Within DFT (PBE), HgPb2Te3 (Imm2) is found to have a ρ of 8.008 g/cm³, a mean nearest-neighbor separation of 3.057 Å, a lattice parameter a of 4.679 Å, a cell length b of 18.96 Å, a c-axis length of 4.665 Å and an average distance from the Pb site to its 4 nearest neighbors of 3.224 Å.

As measured, CTa (NaCl type, Fm-3m) has a density of 14.5 g/cm³ (X-ray density). Within DFT (PBE), zinc blende CTa is found to have a ρ of 11.35 g/cm³, a mean nearest-neighbor separation of 2.093 Å, a lattice parameter a of 4.833 Å and an average distance from the Ta site to its 4 nearest neighbors of 2.093 Å.

Measurements on VSi2 (P6222) find a density of 4.71 g/cm³ (C40, calculated from X-ray cell) and a = 4.571, c = 6.372 Å. C40 VSi2 (P6222) was studied in DFT (PBEsol), where its ρ equals 4.726 g/cm³, its mean nearest-neighbor separation equals 2.479 Å, its lattice parameter a equals 4.535 Å, its c-axis length equals 6.339 Å and its minimum pair distance r_min around V sites equals 2.493 Å.

Measurements on YAl3 (hexagonal, high-temperature) find a density of 3.6 g/cm³. Within DFT (PBEsol), L12 YAl3 (Pm-3m) is found to have a ρ of 3.748 g/cm³, a mean nearest-neighbor separation of 2.985 Å, a lattice parameter a of 4.222 Å and an average distance from the Y site to its 12 nearest neighbors of 2.985 Å.

LiNbS3 (C2/m) was studied in DFT (PBEsol), where its ρ equals 3.451 g/cm³, its mean nearest-neighbor separation equals 2.450 Å, its lattice parameter a equals 6.053 Å, its cell length b equals 10.57 Å, its c-axis length equals 6.220 Å and its lattice parameter β (conventional cell) equals 108.6 °.

Fe3Nd2Ru3Si4 (P2/m) was studied in DFT (PBEsol), where its ρ equals 8.104 g/cm³, its mean nearest-neighbor separation equals 2.460 Å, its lattice parameter a equals 5.172 Å, its cell length b equals 7.240 Å, its c-axis length equals 5.351 Å and its lattice parameter β (conventional cell) equals 117.0 °.

Within DFT (PBE), BC2O (P222_1) is found to have a ρ of 2.902 g/cm³, a mean nearest-neighbor separation of 1.444 Å, a lattice parameter a of 3.956 Å, a cell length b of 4.039 Å, a c-axis length of 3.641 Å and an average distance from the O site to its 4 nearest neighbors of 1.835 Å.

ordered AlP0.5Sb0.5 (Cm) was studied in DFT (LDA), where its ρ equals 4.507 g/cm³, its mean nearest-neighbor separation equals 2.496 Å, its lattice parameter a equals 5.819 Å, its cell length b equals 5.080 Å, its c-axis length equals 5.842 Å and its lattice parameter β (conventional cell) equals 118.1 °.

Within DFT (PBEsol), Re2Ta (I4/mmm) is found to have a ρ of 19.70 g/cm³, a mean nearest-neighbor separation of 2.718 Å, a lattice parameter a of 3.150 Å, a c-axis length of 9.398 Å and an average distance from the Re site to its 8 nearest neighbors of 2.726 Å.

Al4NP3 (Amm2) was studied in DFT (PBE), where its ρ equals 2.495 g/cm³, its mean nearest-neighbor separation equals 2.158 Å, its lattice parameter a equals 3.692 Å, its cell length b equals 7.427 Å, its c-axis length equals 10.43 Å and its average distance from the N site to its 4 nearest neighbors equals 2.061 Å.

Experimentally, unstrained NZr (cubic, Fm-3m) has a density of 7.32 g/cm³ (293 K). rock salt NZr (Fm-3m) (-3% (001) biaxial strain) was studied in DFT (PBEsol), where its ρ equals 7.769 g/cm³, its mean nearest-neighbor separation equals 2.209 Å, its shortest Zr–neighbor distance in the first coordination shell equals 2.209 Å, its largest Zr–ligand distance in the first coordination shell equals 2.305 Å and its out-of-plane strain normal to (001) equals 1.212 %.

Within DFT (PBE), Cd2MgMoO6 (I4/m) is found to have a ρ of 6.157 g/cm³, a mean nearest-neighbor separation of 2.019 Å, a lattice parameter a of 5.567 Å, a c-axis length of 7.676 Å and an average distance from the Cd site to its 12 nearest neighbors of 2.782 Å.

As measured, O2Sn (P42/mnm) has a density of 6.95 g/cm³ (298 K). Within DFT (PBE), O2Sn (P4_2/nmc) is found to have a ρ of 7.059 g/cm³, a lattice parameter a of 3.585 Å and a c-axis length of 5.518 Å.

Ag2Y (P6/mmm) was studied in DFT (PBEsol), where its ρ equals 8.042 g/cm³, its mean nearest-neighbor separation equals 2.864 Å, its lattice parameter a equals 4.693 Å, its c-axis length equals 3.298 Å and its average distance from the Ag site to its 3 nearest neighbors equals 2.709 Å.

As measured, SbTa3 (Pm-3n) has a = 5.26 Å (A15). A15 SbTa3 was studied in DFT (PBEsol), where its ρ equals 15.34 g/cm³, its mean nearest-neighbor separation equals 2.698 Å, its lattice parameter a equals 5.241 Å and its average distance from the Sb site to its 12 nearest neighbors equals 2.930 Å.

Co6TaW (P4/mmm) was studied in DFT (PBE), where its ρ equals 12.58 g/cm³, its mean nearest-neighbor separation equals 2.536 Å, its lattice parameter a equals 3.619 Å, its c-axis length equals 7.239 Å and its average distance from the W site to its 12 nearest neighbors equals 2.538 Å.